Computed values

We ran r²SCAN, on the structure from r²SCAN+D4 on (S4)(PF6)2 (space group P-1, No. 2) and found that its high-frequency dielectric constant calculated with r2SCAN is 2.58.

We ran r²SCAN, on the structure from r²SCAN+rVV10 on CsInF3 (space group Fm-3m) and found that its high-frequency dielectric constant calculated with r2SCAN is 2.83.

We ran r²SCAN, on the structure from HSEsol on MgAl2S4 (space group Pnma) and found that its high-frequency dielectric constant calculated with r2SCAN is 5.00.

When LiLuSi2N4 (space group Pc, No. 7) is calculated with r²SCAN, on the structure from r²SCAN, the high-frequency dielectric constant calculated with r2SCAN is 4.61.

We ran r²SCAN, on the structure from r²SCAN on 2H-AlP and found that its high-frequency dielectric constant calculated with r2SCAN is 7.37. When AlP (sphalerite, F-43m) is measured, the electronic permittivity is 7.5 (derived from refractive index measurements).

We ran r²SCAN, on the structure from r²SCAN on SrLuCuSe3 (space group Cmcm, No. 63) and found that its high-frequency dielectric constant calculated with r2SCAN is 6.75.

When Ag2S (space group Cmcm, No. 63) is calculated with r²SCAN, on the structure from r²SCANh, the high-frequency dielectric constant calculated with r2SCAN is 8.11.

When WO2 (space group P2_1, No. 4) is calculated with r²SCAN, on the structure from r²SCAN, the high-frequency dielectric constant calculated with r2SCAN is 9.85.

We ran r²SCAN, on the structure from HSEsol on CdAlGeN3 (space group Cc, No. 9) and found that its high-frequency dielectric constant calculated with r2SCAN is 5.26.